Computed values

Within transition-state theory on rev-vdW-DF2//r2SCAN+rVV10, ZrCl4 adsorbed on amorphous HfO2 with 6.7 OH/nm² (1.19 nm² cell) (remark: not checked against measurements; includes a surface proton's move; one patch of a glass that a learned potential made) is found to have a Arrhenius activation energy of molecular desorption (250 °C) of 2.13 eV, a log10 of the rate constant of molecular desorption in s⁻¹ (150 °C) of -6.5, a log10 of the rate constant of molecular desorption in s⁻¹ (250 °C) of -1.6, a log10 of the rate constant of molecular desorption in s⁻¹ (350 °C) of 1.7 and a log10 of the rate constant of molecular desorption in s⁻¹ (450 °C) of 4.0.

gaseous Mo(CO)4(PF3) (name: tetracarbonyl(trifluorophosphine)molybdenum) was studied in binary-encounter-Bethe (BEB) theory on Hartree-Fock orbitals with an ωB97M-V threshold (remark: not checked against measurements; Hartree-Fock's electronic state may differ from DFT's), where its peak total electron-impact ionization cross section equals 19.9 Å² and its electron energy at the peak of the ionization cross section equals 96 eV.

the reaction 2 [AlCl3]2(g) + 1/2 [ScCl3]2(g) + 6 H2(g) → Al3Sc(s) + AlCl3(g) + 12 HCl(g) was studied in optB88-vdW//rev-vdW-DF2 (remark: this method missed its lab check, putting depositions too far uphill), where its electronic reaction energy equals 16.05 eV, its reaction free energy with each gas at 1 bar (200 °C) equals 12.88 eV, its reaction free energy with each gas at 1 bar (300 °C) equals 12.23 eV and its reaction free energy with each gas at 1 bar (400 °C) equals 11.60 eV.

a free-standing (110) film of 5 cation layers cut from zinc blende (F-43m) ZnO (indexed on a 4.5 × 4.5 × 4.5 Å cell, bare) was studied in r2SCAN+rVV10 (remark: not checked against measurements), where its mean cation Bader charge in cation layer 1 (counted from the surface, mean of both faces) equals 1.22 e, its mean cation Bader charge in cation layer 2 (counted from the surface, mean of both faces) equals 1.25 e and its mean cation Bader charge in cation layer 3 (counted from the surface, mean of both faces) equals 1.25 e.

Within PBEsol, brookite TiO2 with 2 Al for Ti and 1 O vacancy in 16 formula units (one quasi-random cell, stress-free) (remark: the same calculation in r2SCAN+rVV10 missed its lab check; these methods wrongly put other TiO2 phases below rutile; the brookite cell's phonons weren't tested) is found to have an energy relative to the rutile phase of -25.8 meV per formula unit.

an isolated system of one neutral barium atom and one neutral hafnium atom (lowest electronic state found, classical scattering by the repulsive part of the potential, by centre-of-mass energy) was studied in scalar-relativistic MP2 (remark: not checked against measurements), where its momentum-transfer cross section (at 100 eV) equals 5.83 Å², its momentum-transfer cross section (at 300 eV) equals 3.74 Å² and its momentum-transfer cross section (at 1000 eV) equals 2.13 Å².

C_i diffusion in Ir (Fm-3m) was studied in r2SCAN + harmonic transition-state theory (remark: this method missed its lab check on diffusivities), where its log10 of the diffusivity in m²/s (100 °C) equals -27.2, its log10 of the diffusivity in m²/s (400 °C) equals -17.8, its log10 of the diffusivity in m²/s (800 °C) equals -13.5, its activation energy of diffusion (Arrhenius slope at 400 °C) equals 1.55 eV and its log10 of the diffusion prefactor D0 in m²/s (400 °C) equals -6.2.

the surface reaction SiHCH3(ads) → SiCH3(ads) + H(ads) on C49-TiSi2(021) with Si termination (lattice parameters a < c < b) was studied in RPBE//rev-vdW-DF2, where its activation barrier from the adsorbed reactant equals 0.24 eV.

Within transition-state theory on optB88-vdW//r2SCAN+rVV10, the reaction O-H* + Ir(acac)3 → O-Ir(acac)2* + Hacac (Ir(acac)3 = tris(acetylacetonato)iridium) at a full inhibitor layer of (dimethylamino)trimethylsilane (bound by SiMe3(NMe2) + H* → SiC3H9* + C2H7N; 2.8 per nm²), less one molecule per cell, on amorphous SiO2 with 4.1 OH/nm² (1.45 nm² cell, gas at 10 Pa) (remark: not checked against measurements; from a constrained structure, not a true saddle; one patch of a glass that a learned potential made; the slab has a lower form; the top may be a constrained point on the way into the layer; with estimated vibrations) is found to have a log10 of the net rate per site in s⁻¹, ignoring competing reactions (150 °C) of -15.7, a log10 of the net rate per site in s⁻¹, ignoring competing reactions (250 °C) of -13.6 and a log10 of the net rate per site in s⁻¹, ignoring competing reactions (350 °C) of -12.1.

gaseous Nb(NtBu)Br3⁻ (doublet, anion of: tribromo(tert-butylimido)niobium) was studied in ωB97X-D3(BJ), where its zero-point energy equals 3.508 eV.

thermal ALD of PtSi on Si-terminated PtSi(011) (axes b < a < c) from Pt(CH2CHCH2)2, then Si3H8 (doses: 10 Pa for 2 s then 100 Pa for 10 s, with 5 s purges) was studied in a mean-field microkinetic model on optB88-vdW//rev-vdW-DF2 (worse than guessing on published processes) (remark: this model missed its lab check; growth from the precursor alone may be false; the model has no sink for the precursor's carbon, so any that stays limits growth; no sign that the precursor is stable; saturation is unsure, as dense layers rebuild the surface), where its highest temperature of the ALD window (scanned from 50 to 400 °C) equals 125 °C.

Within r2SCAN+rVV10, tetragonal (P42/nmc) Hf0.5Zr0.5O2 doped with 9.38 at.% Ce (cation basis) (stress-free, one quasi-random Zr15Hf14Ce3O64 cell) is found to have a mean Born effective charge of Ce of 5.40 e, a mean Born effective charge of Hf of 5.36 e, a mean Born effective charge of Zr of 5.46 e and a mean Born effective charge of O of -2.70 e.

a Zr monomer on Co(0001) was studied in transition-state theory on r2SCAN+rVV10 with RPBE's prefactor (remark: this method missed its lab check on barriers), where its rate per path of hopping in the easiest direction (25 °C) equals 6.6e+09 s⁻¹, its rate per path of hopping in the easiest direction (100 °C) equals 2.1e+10 s⁻¹ and its rate per path of hopping in the easiest direction (250 °C) equals 7.7e+10 s⁻¹.

the surface reaction SiCl3I(a) → SiCl2I(a) + Cl(a) on the Si termination of TiSi(210) (unit cell axes b < c < a) was studied in optB88-vdW//rev-vdW-DF2 (remark: the same calculation in rev-vdW-DF2 missed its lab check; DFT didn't follow the whole path), where its activation barrier from the adsorbed reactant equals 0.26 eV and its energy of the transition state relative to the gas-phase reactant equals -0.67 eV.

A Zn atom (neighbours O at 1.91, 1.92 and 2.02 Å; H at 1.87 Å; nearest metal Ga at 2.96 Å; 1.87 Å from the defect) at interstitial H (charge -1; as H on metal; nearest metals Zn at 1.9 Å, In at 1.9 Å, Ga at 2.6 Å, In at 2.8 Å and Zn at 2.8 Å) in amorphous indium gallium zinc oxide with an atomic ratio of In:Ga:Zn = 1:3:2 was studied in r2SCAN ΔSCF (remark: not checked against measurements; a learned potential made the glass; usually not the lowest form at this charge; includes a lasting rearrangement of the glass; without the cell's charged background, about 0.2 eV higher per unit of positive charge), where its core-level Zn 2p binding-energy shift (relative to its element's mean in the defect-free film) equals 0.08 eV.

Within r2SCAN, co-substituted layered hexagonal AlN (no buckling allowed) with Hf at a cation fraction of 8.33% and C at an anion fraction of 8.33% (stress-free, one quasi-random Al44Hf4C4N44 cell) (remark: the same calculation in HSE06 missed its lab check) is found to have a calculated band gap (counting any defect levels) of 2.83 eV.

Co substituting for Si at the coincidence interface of B20 CoSi(001) with Ta-terminated WC-type TaN(0001) (one antisite atom per 1.54 nm², matched at 8:21 surface cells, rotated by 0°, TaN strained by -0.5% and -1.5%) was studied in r2SCAN (remark: not checked against measurements; an idealized interface, with no sites tried inside the TaN; the host has moments that may be an artifact; the interface was relaxed in a higher electronic state; the conductor would break within itself first), where its free-surface segregation energy from a substitutional site in bulk CoSi (negative if bound) (antisite atom on the TaN fracture surface) equals 0.46 eV.

Within r2SCAN, fcc Cu symmetric tilt Σ5 (310)/[001] GB with Ti solute (one solute atom per 0.81 nm²) (remark: this method missed its lab check) is found to have a segregation energy from a substitutional site in bulk Cu (negative if bound) (most stable site) of -0.82 eV.

oxygen atom at a regular site near the amorphous Al2O3/amorphous In3GaZn2O8 interface (0.1 Å into the amorphous In3GaZn2O8 from interface 1, total charge +1, reaction: O-H → H on another O, sought towards the channel's middle) was studied in r2SCAN + transition-state theory with a kT/h prefactor (remark: one path at one site in one model; not checked against measurements), where its log10 of the zero-point-corrected forward rate per second (at 125 °C) equals 7.6, its log10 of the zero-point-corrected forward rate per second (at 400 °C) equals 10.0, its log10 of the zero-point-corrected reverse rate per second (at 125 °C) equals 4.6 and its log10 of the zero-point-corrected reverse rate per second (at 400 °C) equals 8.2.

An O atom (bonded to 1 In and 2 Zn; 2.67 Å from the defect) at an O vacancy holding two H (charge +2; as one H on metal and a hydroxyl; the missing O was bonded to 2 In and 2 Zn; nearest metals In at 2.0 Å, Zn at 2.5 Å, In at 2.8 Å, Zn at 3.1 Å and Zn at 3.5 Å) in amorphous indium gallium zinc oxide with an atomic ratio of In:Ga:Zn = 1:1:2 was studied in r2SCAN (remark: not checked against measurements; a learned potential made the glass; without the cell's charged background, about 0.2 eV higher per unit of positive charge; with the core hole its sign may differ), where its initial-state O 1s binding-energy shift (relative to its element's mean in the defect-free film) equals -0.16 eV and its initial-state O 1s binding-energy shift (relative to the same atom without the defect) equals 0.05 eV.

An O atom (bonded to 1 In, 1 Ga and 2 Zn; to 2 In, 1 Ga and 2 Zn without the defect; 3.16 Å from the defect) at an O vacancy (charge 0; the missing O was bonded to 2 In, 1 Ga and 1 Zn; nearest metals In at 2.0 Å, In at 2.1 Å, Ga at 2.4 Å, Zn at 2.4 Å and In at 3.2 Å) in amorphous InGaZnO4 was studied in LAK on r2SCAN geometries (remark: such values missed their lab check; a learned potential made the glass), where its quadrupole coupling C_Q of ¹⁷O equals -2.25 MHz.

The reaction NH2(surface) + 1/2 F2(g) → F(surface) + 1/2 N2(g) + H2(g) on AlN(10-10), with one NH2 on each top Al and one H on each top N, after replacing 1.1 NH2 per nm² by F (0.93 nm² cell) was studied in r2SCAN+rVV10 (remark: not checked against measurements), where its mean reaction energy (from zero up to this coverage) equals -3.26 eV.

A C atom (in C6H13S; bonded to 2 H, C and S) of reacted HexSH (split into C6H13S (on W) and H (on W)) on adsorbate-free W(110) (coverage 0.88 per nm²) was studied in RPBE ΔSCF on r2SCAN+rVV10 geometries (remark: its lab check passed, but had no case like this; other products may be lower), where its core-level C 1s binding energy (from the Fermi level, calibrated to one measured line) equals 284.86 eV.

Within ωB97X-D3(BJ), gaseous VH2⁺ (quintet, rearranged, cation of: vanadium dihydride) is found to have a Hirshfeld charge on the V atom of 0.82 e, a Hirshfeld charge on each H atom of 0.09 e, a Hirshfeld spin population on the V atom of 3.92 and a Hirshfeld spin population on each H atom of 0.04.